LDA gives monoclinic Zr$_{2}$TiSe$_{3}$H$_{3}$I$_{3}$ (Cm) (remark: doubtful: it includes the strain energy of another functional's geometry) an energy of mixing from ZrSeHI and TiSeHI in the R3m structure of 9.917 meV/atom.
MS-B86bl gives monoclinic ZrTi$_{2}$Se$_{3}$H$_{3}$I$_{3}$ (Cm) (remark: doubtful: it includes the strain energy of another functional's geometry) an energy of mixing from ZrSeHI and TiSeHI in the R3m structure of 9.695 meV/atom.